Calculated properties

DFT (PBEsol) gives Al self-diffusion (bulk) (remark: the same calculation in r2SCAN missed its lab check) a migration barrier of the Al vacancy of 0.63 eV and a migration barrier of the Al self-interstitial of 0.11 eV.